{"formula": "a single Rh adatom on Cu(110)", "xc": "RPBE", "remark": "the same calculation in r2SCAN+rVV10 missed its lab check on metal adatoms", "Eb of the adatom relative to the free atom (negative = bound) [eV]": -3.989}